First-principles data

Q: What does DFT (PBE) give for Li₂CuBi (No. 225)?
A: The volume is 17 Å³/atom.

Q: What does DFT (PBE) give for Sc₅AlN₆ (No. 12) ([100] axis strained by +1%, remaining dimensions unchanged)?
A: The average nearest-neighbor distance ⟨d_NN⟩ is 2.198 Å, the minimum distance from Sc to its nearest neighbors is 2.208 Å and the longest center-to-vertex distance in the Sc coordination polyhedron is 2.323 Å.

Q: What does SevenNet-0 (machine-learned potential) give for rocksalt gadolinium monosulfide (+3% biaxial strain in (112̄0), no Poisson relaxation)?
A: The strain energy per atom is 22.59 meV atom⁻¹ and the average in-plane stress (tensile positive) is 5.139 GPa.

Task: estimate the DFT (PBE) result for TlIn₃SbBi₃ (No. 38) (+1.5% equibiaxial strain in (001)).
Answer: unit-cell parameter a 5.043 Å, lattice constant b 10.16 Å, lattice constant c 9.753 Å, density 8.626 g/cm³, average nearest-neighbor distance ⟨d_NN⟩ 3.174 Å and minimum distance from Sb to its nearest neighbors 3.210 Å

Q: What does DFT (PBEsol) give for Ga₂InBN₄ (No. 6)?
A: The formation energy from the elements is -0.4 eV/atom.

Q: What does DFT (PBE) give for SrVAs2 (I4/mmm) (remark: doubtful)?
A: The density of states N(E) averaged over approximately E_F ± 0.2 eV is 0.624 states/eV per atom.

Q: What does HSE06@PBE give for Al₈Te₂Se₃S₃ (No. 156)?
A: The computed E_g^dir is 1.852 eV.

Q: What does GW (G0W0@PBE) give for Tl₃AsS₃ (No. 160) (-2% equibiaxial strain in (112̄0))?
A: The computed E_g^dir is 1.340 eV.

Q: What does DFT (PBE) give for Lu₂CoZrO₆ (No. 225) (lattice parameters set to La₂CoZrO₆ values)?
A: The net spin moment is 0.3 Bohr magnetons per atom.

Q: What does HSE06+D3(BJ) give for La2TaSbO8 (Cm) (+2% biaxial strain in the (010) plane) (remark: doubtful: it includes the strain energy of another functional's geometry)?
A: The strain energy per atom is 13.19 meV atom⁻¹.

Task: estimate the PBE+D3(BJ) result for SbVSe₄ (No. 194) (-3.6% equibiaxial strain in (0001)).
Answer: density of states N(E) averaged over approximately E_F ± 0.4 eV 0.594 states/eV per atom, spin polarisation near the Fermi level 16.14 %, largest local spin magnetic moment μ_spin 0.827 Bohr magnetons, strain energy per atom 15.48 meV atom⁻¹ and average in-plane stress (tensile positive) -3.101 GPa

Task: estimate the PBE+D3(BJ) result for ordered InTe₀.₅Se₀.₅ (No. 160) (-4.5% equibiaxial strain in (0001)).
Answer: lowest q = 0 optical phonon frequency ν_opt (minus sign if imaginary) 34.79 1/cm

Q: What does HSE06@PBE give for a 2D form of Bi₃SbTe₆ (+0.5% in-plane biaxial strain)?
A: The electron affinity is 4.2 eV.

Q: What does DFT (PBE) give for Be₃La₂P₄ (No. 187)?
A: The lowest q = 0 optical phonon frequency ν_opt (minus sign if imaginary) is 35.32 1/cm.

Task: estimate the vdW-DF-cx result for a 2D form of diyttrium trisulfide (lattice parameters set to Y₂Se₃ values).
Answer: electron affinity 4.4 eV

Q: What does DFT (PBE) give for LuPrSn₆ (No. 123) (+0.8% equibiaxial strain in (001))?
A: The unit-cell parameter a is 4.781 Å, the lattice constant c is 9.262 Å, the density is 8.065 g/cm³, the average nearest-neighbor distance ⟨d_NN⟩ is 3.309 Å, the minimum distance from Sn to its nearest neighbors is 3.289 Å and the longest center-to-vertex distance in the Sn coordination polyhedron is 3.381 Å.

Q: What does r2SCAN meta-GGA give for ilmenite-type MgGeO3 (R-3) (at 2.5 GPa)?
A: The hole effective mass (harmonic mean over directions) is 2.021 m_e.

Q: What does DFT (PBE) give for a 2D form of ScBiSb₂Se₂Te₄ (uniaxial strain of +3% parallel to the shortest primitive vector, no Poisson relaxation) (remark: doubtful)?
A: The E_vac − E_VBM is 5.5 eV.

Q: What does MACE-MPA-0 (machine-learned potential) give for PbBiFeTiO₆ (No. 44) (-1.5% equibiaxial strain in (100))?
A: The volume is 14 Å³/atom.

Task: estimate the PET-OMat-S+D3(BJ) (machine-learned potential) result for YScGaN₃ (No. 156) (+0.75% equibiaxial strain in (0001)).
Answer: strain energy per atom 1.772 meV atom⁻¹ and average in-plane stress (tensile positive) 3.116 GPa

Q: What does HSEsol give for La₂BiScO₆ (No. 123)?
A: The computed energy gap is 0.0 eV.

Q: What does GW (G0W0@LDA) give for rutile titanium(IV) oxide ([001] axis strained by +3%, remaining dimensions unchanged)?
A: The computed E_g^dir is 3.139 eV.
In the lab, unstrained TiO2 (rutile, P42/mnm) shows a smallest direct gap of 3.2 eV.

Q: What does vdW-DF-cx give for VNiCu (No. 44) (-3% [001] uniaxial strain)?
A: The mean magnitude of the group velocity on the Fermi surface is 3.767 10⁵ m/s.

Task: estimate the SevenNet-l3i5 (machine-learned potential) result for CoTl₃ (No. 136).
Answer: lowest q = 0 optical phonon frequency ν_opt (minus sign if imaginary) -41.04 1/cm

Q: What does r2SCAN meta-GGA give for ordered Fe₃Ga₀.₅In₀.₅ (No. 123) (at 10 gigapascals)?
A: The density of states N(E) averaged over approximately E_F ± 0.2 eV is 0.379 states/eV per atom, the spin polarisation near the Fermi level is -39.68 % and the largest local spin magnetic moment μ_spin is 2.554 Bohr magnetons.

Q: What does MS2 give for Ga2AlBAs4 (Pm)?
A: The hole effective mass (harmonic mean over directions) is 0.174 m_e.

Q: What does PBE+D3(BJ) give for Mo2S3Se (P3m1) (+2.4% shear strain between [11-20] and [0001])?
A: The computed E_g^dir is 1.306 eV.

Q: What does DFT (PBEsol) give for Y₂VPO₈ (No. 119)?
A: The computed E_g^dir is 3.034 eV.

Task: estimate the DFT (PBE) result for V₇WCN₅ (No. 38) ([100]–[010] shear strain: +3.6%).
Answer: density of states N(E) averaged over approximately E_F ± 0.4 eV 0.573 states/eV per atom, strain energy per atom 8.110 meV atom⁻¹ and shear stress 7.198 GPa

Q: What does DFT (PBE) give for KBiZr₂O₆ (No. 25) ([010] axis strained by +3.6%, remaining dimensions unchanged)?
A: The computed E_g^dir is 3.096 eV.

Q: What does PET-OMAD-S (machine-learned potential) give for LiZn₂InSe₄ (No. 121)?
A: The formation energy from the elements is -0.7 eV/atom.

Q: What does HSE06@PBE give for trilithium phosphide (No. 191)?
A: The computed E_g^dir is 2.180 eV.